First-principles data

an isolated pair of neutral Ti and Xe atoms, lowest electronic state found | scalar-relativistic r2SCAN | E_HOMO at R = 2 Å -2.79 eV | E_HOMO at R = 2.2 Å -2.75 eV | E_HOMO at R = 2.4 Å -2.73 eV | E_HOMO at R = 2.6 Å -2.72 eV | E_HOMO at R = 2.8 Å -2.72 eV | E_HOMO at R = 3 Å -2.72 eV
single gas-phase pair of neutral K and Ca atoms, most stable electronic state found | scalar-relativistic r2SCAN | E_HOMO at R = 0.2 Å -5.73 eV | E_HOMO at R = 0.25 Å -3.81 eV | E_HOMO at R = 0.3 Å -3.16 eV | E_HOMO at R = 0.35 Å -2.90 eV | E_HOMO at R = 0.4 Å -2.78 eV | E_HOMO at R = 0.45 Å -3.05 eV
single gas-phase pair of neutral Tc and Ba atoms, most stable electronic state found | scalar-relativistic r2SCAN | E_HOMO at R = 0.8 Å -2.36 eV | E_HOMO at R = 0.9 Å -2.29 eV | E_HOMO at R = 1 Å -3.14 eV | E_HOMO at R = 1.1 Å -4.13 eV | E_HOMO at R = 1.2 Å -5.40 eV | E_HOMO at R = 1.3 Å -4.80 eV
single gas-phase pair of neutral As and La atoms, most stable electronic state found | scalar-relativistic r2SCAN | E_HOMO at R = 1.3 Å -2.91 eV | E_HOMO at R = 1.4 Å -2.94 eV | E_HOMO at R = 1.5 Å -2.72 eV | E_HOMO at R = 1.6 Å -2.90 eV | E_HOMO at R = 1.8 Å -2.98 eV | E_HOMO at R = 2 Å -3.07 eV
single gas-phase pair of neutral Ag and Lu atoms, most stable electronic state found | scalar-relativistic r2SCAN | E_HOMO at R = 0.9 Å -4.43 eV | E_HOMO at R = 1 Å -4.28 eV | E_HOMO at R = 1.1 Å -4.13 eV | E_HOMO at R = 1.2 Å -3.97 eV | E_HOMO at R = 1.3 Å -3.80 eV | E_HOMO at R = 1.4 Å -3.85 eV
an isolated pair of neutral Sc and I atoms, lowest electronic state found | scalar-relativistic r2SCAN | E_HOMO at R = 0.6 Å -4.27 eV | E_HOMO at R = 0.7 Å -4.54 eV | E_HOMO at R = 0.8 Å -5.07 eV | E_HOMO at R = 0.9 Å -4.17 eV | E_HOMO at R = 1 Å -2.92 eV | E_HOMO at R = 1.1 Å -3.90 eV
single gas-phase pair of neutral Ni and Zr atoms, most stable electronic state found | scalar-relativistic r2SCAN | E_HOMO at R = 1.2 Å -3.97 eV | E_HOMO at R = 1.3 Å -3.26 eV | E_HOMO at R = 1.4 Å -3.17 eV | E_HOMO at R = 1.5 Å -3.52 eV | E_HOMO at R = 1.6 Å -3.54 eV | E_HOMO at R = 1.8 Å -3.58 eV
single gas-phase pair of neutral Ni and Br atoms, most stable electronic state found | scalar-relativistic r2SCAN | E_HOMO at R = 2 Å -5.55 eV